Simulation summary

Within rev-vdW-DF2 with spin-orbit coupling, a 4-layer stack of H-MoTe2 in AbA BcB AbA BaB stacking (stacking listed bottom to top, anions in uppercase) (remark: not checked against measurements) is found to have a share of the CBM partial charge density in layer 1 from the bottom of 10 %, a share of the CBM partial charge density in layer 2 from the bottom of 22 %, a share of the CBM partial charge density in layer 3 from the bottom of 44 % and a share of the CBM partial charge density in layer 4 from the bottom of 24 %.
Within r2SCAN+rVV10, a 4-layer stack of BN in Ab Bc Ca Bc stacking (stacking listed bottom to top, anions in uppercase) (remark: not checked against measurements) is found to have a share of the CBM partial charge density in layer 1 from the bottom of 9 %, a share of the CBM partial charge density in layer 2 from the bottom of 29 %, a share of the CBM partial charge density in layer 3 from the bottom of 53 % and a share of the CBM partial charge density in layer 4 from the bottom of 9 %.
a 4-layer stack of MoSe2 in AbA BcB CaC BcB stacking (sites lettered from the bottom, anions in capitals) was studied in rev-vdW-DF2 with spin-orbit coupling (remark: not checked against measurements), where its share of the CBM partial charge density in layer 1 from the bottom equals 27 %, its share of the CBM partial charge density in layer 2 from the bottom equals 39 %, its share of the CBM partial charge density in layer 3 from the bottom equals 24 % and its share of the CBM partial charge density in layer 4 from the bottom equals 11 %.